DFT results

1. Mo(acac)3(ads) on Mo(110), acac: acetylacetonate: detailed balance with unit sticking on r²SCAN+rVV10//rev-vdW-DF2 (remark: the same calculation in rev-vdW-DF2 missed its lab check on binding energies) log10 of the desorption rate constant in s⁻¹ at 200 °C -55.1, log10 of the desorption rate constant in s⁻¹ at 300 °C -41.2, log10 of the desorption rate constant in s⁻¹ at 400 °C -31.5